Simulation summary

a-SiO₂ with 4.1 surface OH sites per nm², band of the wag of CH2 bonded to C and Si (one mode per cell) at the reacting site after the step O-H* + Si(nPr)Cl3 → O-Si(nPr)Cl2* + HCl, A_cell = 1.5 nm² | PBEsol (remark: not checked against measurements; one small patch, and a learned potential made the glass; the product may have lower forms) | IR intensity per cell with the field normal to the surface: 25 km/mol
Si(001)-2×1 with all other surface sites capped by H, band of the scissor of SiH2 bonded to Cl and Ge (one mode per cell) at the reacting site after the step SiH2Cl2(g) → SiH2Cl* + Cl* (at neighbouring atoms of two dimers in one row (bare Ge and bare Ge)), A_cell = 2.4 nm² | r2SCAN+rVV10 (remark: not checked against measurements; this method's intensities are noisy on Si and Ge, and weak ones by twofold or more; the product may have lower forms) | IR intensity per cell with the field normal to the surface: 4.9 km/mol